Relaxed structures from a DFT study of these cases:
- tris(tert-butoxy)(hydroxy)silane adsorbed on a full inhibitor layer of butanethiol (bound by BuSH → C4H9S* + ½ H2; 5.7 per nm²) on bare Ru(0001)
- the reaction Si(OH)(OtBu)3 → C12H27O4Si* + H* (by O-H scission; Si(OH)(OtBu)3 = tris(tert-butoxy)(hydroxy)silane) at a full inhibitor layer of butanethiol (bound by BuSH → C4H9S* + ½ H2; 5.7 per nm²) on bare Ru(0001)
- the reaction Si(OH)(OtBu)3 → Si(OH)(OtBu)2* + OtBu* (Si(OH)(OtBu)3 = tris(tert-butoxy)(hydroxy)silane) at a full inhibitor layer of butanethiol (bound by BuSH → C4H9S* + ½ H2; 5.7 per nm²) on bare Ru(0001)
- the reaction [C4H9S]* + Si(OH)(OtBu)3 → OH* + [C4H9S]Si(OtBu)3 (Si(OH)(OtBu)3 = tris(tert-butoxy)(hydroxy)silane) at a full inhibitor layer of butanethiol (bound by BuSH → C4H9S* + ½ H2; 5.7 per nm²) on bare Ru(0001)
- tris(tert-butoxy)(hydroxy)silane adsorbed on a full inhibitor layer of butanethiol (bound by BuSH → C4H9S* + ½ H2; 5.7 per nm²), less one molecule per cell, on bare Ru(0001)
- the reaction Si(OH)(OtBu)3 → C12H27O4Si* + H* (by O-H scission; Si(OH)(OtBu)3 = tris(tert-butoxy)(hydroxy)silane) at a full inhibitor layer of butanethiol (bound by BuSH → C4H9S* + ½ H2; 5.7 per nm²), less one molecule per cell, on bare Ru(0001)
- the reaction Si(OH)(OtBu)3 → Si(OH)(OtBu)2* + OtBu* (Si(OH)(OtBu)3 = tris(tert-butoxy)(hydroxy)silane) at a full inhibitor layer of butanethiol (bound by BuSH → C4H9S* + ½ H2; 5.7 per nm²), less one molecule per cell, on bare Ru(0001)
- the reaction [C4H9S]* + Si(OH)(OtBu)3 → OH* + [C4H9S]Si(OtBu)3 (Si(OH)(OtBu)3 = tris(tert-butoxy)(hydroxy)silane) at a full inhibitor layer of butanethiol (bound by BuSH → C4H9S* + ½ H2; 5.7 per nm²), less one molecule per cell, on bare Ru(0001)

They can include metastable forms and reference structures, such as a clean host or a free molecule. Learned potentials proposed many of the starting structures, and made any amorphous part.

A slab (C44H100O4Ru100S8Si), relaxed in r2SCAN+rVV10 with the first 50 atoms held:
257
Lattice="13.485 0 0 -6.7425 11.6784 0 0 0 32.5" pbc="T T F"
Ru 0 1.557 6
Ru 2.697 1.557 6
Ru 5.394 1.557 6
Ru 8.091 1.557 6
Ru 10.788 1.557 6
Ru -1.349 3.893 6
Ru 1.348 3.893 6
Ru 4.045 3.893 6
Ru 6.742 3.893 6
Ru 9.439 3.893 6
Ru -2.697 6.229 6
Ru 0 6.229 6
Ru 2.697 6.229 6
Ru 5.394 6.229 6
Ru 8.091 6.229 6
Ru -4.046 8.564 6
Ru -1.349 8.564 6
Ru 1.348 8.564 6
Ru 4.045 8.564 6
Ru 6.742 8.564 6
Ru -5.394 10.9 6
Ru -2.697 10.9 6
Ru 0 10.9 6
Ru 2.697 10.9 6
Ru 5.394 10.9 6
Ru 1.348 0.779 8.126
Ru 4.045 0.779 8.126
Ru 6.742 0.779 8.126
Ru 9.439 0.779 8.126
Ru 12.136 0.779 8.126
Ru 0 3.114 8.126
Ru 2.697 3.114 8.126
Ru 5.394 3.114 8.126
Ru 8.091 3.114 8.126
Ru 10.788 3.114 8.126
Ru -1.349 5.45 8.126
Ru 1.348 5.45 8.126
Ru 4.045 5.45 8.126
Ru 6.742 5.45 8.126
Ru 9.439 5.45 8.126
Ru -2.697 7.786 8.126
Ru 0 7.786 8.126
Ru 2.697 7.786 8.126
Ru 5.394 7.786 8.126
Ru 8.091 7.786 8.126
Ru -4.046 10.121 8.126
Ru -1.349 10.121 8.126
Ru 1.348 10.121 8.126
Ru 4.045 10.121 8.126
Ru 6.742 10.121 8.126
Ru 5.39 1.559 10.238
Ru 8.094 1.554 10.242
Ru 10.789 1.558 10.233
Ru -1.358 3.891 10.246
Ru 6.739 3.897 10.247
Ru -2.708 6.24 10.235
Ru -0.006 6.225 10.234
Ru -4.047 8.566 10.236
Ru 4.052 8.563 10.233
Ru -5.39 10.909 10.246
Ru -2.699 10.906 10.235
Ru 0.004 10.906 10.248
Ru 2.705 10.905 10.237
Ru 0.006 1.546 10.256
Ru 2.685 1.561 10.256
Ru 1.358 3.884 10.255
Ru 4.043 3.889 10.258
Ru 9.445 3.898 10.258
Ru 2.696 6.227 10.264
Ru 5.396 6.235 10.252
Ru 8.096 6.233 10.255
Ru -1.356 8.556 10.256
Ru 1.353 8.557 10.25
Ru 6.746 8.564 10.257
Ru 5.395 10.902 10.263
Ru 1.351 0.776 12.299
Ru 4.034 0.769 12.314
Ru 6.785 0.777 12.314
Ru 9.454 0.769 12.306
Ru 0.01 3.116 12.318
Ru 5.408 3.099 12.314
Ru 10.788 3.102 12.329
Ru 8.099 3.159 12.313
Ru -1.35 5.447 12.295
Ru 4.037 5.418 12.323
Ru 9.425 5.416 12.334
Ru 1.325 5.471 12.31
Ru 6.741 5.468 12.285
Ru -2.696 7.766 12.329
Ru 0.003 7.802 12.322
Ru 2.694 7.767 12.322
Ru 5.423 7.776 12.332
Ru 8.074 7.797 12.334
Ru -4.039 10.135 12.298
Ru -1.342 10.117 12.307
Ru 1.344 10.132 12.315
Ru 4.047 10.122 12.319
Ru 6.762 10.16 12.284
Ru 12.184 0.744 12.352
Ru 2.697 3.136 12.366
S 5.391 1.495 14.033
S 4.055 8.55 14.003
S 10.753 1.529 14.073
S -0.168 4.619 14.073
S -4.068 8.634 14.062
S 0.016 9.328 14.054
S 3.575 4.282 14.324
S 8.631 4.347 14.306
H 6.724 5.957 14.331
H -4.247 11.449 14.841
C 7.157 5.202 15.029
H -5.813 10.726 15.036
H 6.394 4.441 15.202
H 2.446 6.217 15.275
H 8.802 1.527 15.43
H -2.014 4.055 15.43
C -4.847 10.853 15.542
C 9.813 1.164 15.637
C 2.635 5.199 15.629
H 4.978 10.717 15.625
H 9.786 0.074 15.68
C 4.7 1.299 15.736
H 3.692 1.71 15.653
C -1.045 4.488 15.685
H 1.674 4.698 15.75
H -1.77 6.495 15.702
C -4.187 9.503 15.713
H 1.538 1.871 15.827
C 4.154 8.757 15.829
H 6.17 9.452 15.821
H 4.627 0.217 15.884
C 0.118 9.091 15.879
H 0.859 8.301 16.031
H -0.004 1.095 16.089
H 8.391 6.584 16.12
H -3.155 9.589 16.066
H -0.121 11.194 16.145
H 4.382 7.77 16.238
H -0.861 8.705 16.174
H 3.151 9.056 16.151
C 5.195 9.8 16.182
H -0.479 3.776 16.294
C 7.521 5.942 16.308
C -1.189 5.834 16.359
H -4.74 8.839 16.384
H 1.507 10.634 16.408
C 0.974 1.271 16.55
H -0.201 6.292 16.48
H 5.495 3.06 16.628
H 6.69 6.612 16.567
C 0.459 10.385 16.595
H 10.472 2.869 16.744
H 6.528 1.653 16.825
C 5.484 1.986 16.831
H 4.426 5.559 16.786
C -5.055 11.63 16.832
C 10.397 1.788 16.884
C 3.411 5.167 16.935
H 11.414 1.42 17.06
H 8.671 4.386 17.243
H 2.647 0.134 17.326
H 3.532 4.125 17.255
H 0.835 1.87 17.455
C 7.798 5.005 17.478
H -5.631 11.008 17.528
H 6.96 4.311 17.583
H -2.848 5.242 17.59
C -1.865 5.706 17.721
H 2.655 7.009 17.74
C 5.269 10.07 17.685
H -2.638 7.731 17.837
H 5.778 11.027 17.837
H 8.515 1.892 17.904
C 2.71 5.956 18.037
H 6.964 8.763 17.997
C 9.527 1.522 18.11
H 1.672 5.609 18.123
H 4.261 10.218 18.091
C 0.198 10.33 18.1
C 4.857 1.722 18.2
H 3.807 2.042 18.184
H 9.434 0.442 18.275
H -0.85 10.057 18.272
H 4.837 0.642 18.383
H -1.284 5.021 18.351
C -2.02 7.046 18.427
H 5.417 8.029 18.406
C 5.985 8.963 18.444
H 0.993 8.339 18.49
H 0.325 11.337 18.512
H -1.049 7.524 18.578
H 8.789 6.506 18.693
H 2.162 9.637 18.707
C 8.007 5.748 18.79
C 1.111 9.364 18.846
H 0.338 0.316 19.014
H 7.092 6.264 19.096
H 10.243 3.26 19.184
H 5.558 3.509 19.216
C 5.584 2.423 19.34
H 4.448 6.148 19.324
H -4.454 9.562 19.251
H 6.635 2.123 19.383
C 10.082 2.193 19.359
C 3.403 5.832 19.387
H -2.492 6.934 19.405
H 6.141 9.215 19.493
H 11.035 1.746 19.65
H 8.295 5.071 19.598
H 3.396 4.796 19.735
O 0.562 0.771 19.83
H -3.851 11.138 19.796
H 0.907 9.368 19.919
H -2.844 9.689 19.977
C -3.867 10.07 20.021
H 2.917 6.445 20.148
H 9.401 2.092 20.207
H 5.128 2.188 20.304
H 1.818 2.75 20.716
H 4.07 9.145 20.703
H -0.695 2.797 20.885
H 8.369 7.811 20.929
H 2.772 11.272 20.96
Si 0.196 0.019 21.235
O 5.336 11.428 21.214
C -4.464 9.813 21.4
O -5.84 10.247 21.42
H -3.513 7.891 21.683
C -4.517 8.319 21.688
C 4.45 9.242 21.722
C 1.877 3.005 21.775
H 5.45 8.807 21.765
H 1.91 4.092 21.873
C -0.625 2.994 21.956
C 3.107 11.333 21.997
H -0.671 4.074 22.109
C 4.488 10.708 22.135
H 2.803 2.595 22.185
H 9.877 0.706 22.289
H -3.621 11.612 22.262
O 0.706 1 22.42
H 11.999 2.538 22.449
H 3.794 8.678 22.389
C 0.676 2.44 22.526
H -2.654 10.148 22.522
C -3.671 10.544 22.475
H 2.386 10.812 22.63
H 8.516 8.14 22.665
H -4.144 10.415 23.45
C 5.004 10.854 23.562
H 6 10.416 23.661
H 11.804 0.228 23.843
C 0.781 2.739 24.014
H 0.806 3.816 24.188
H 4.334 10.343 24.256
H 1.691 2.296 24.421
H -0.074 2.319 24.546
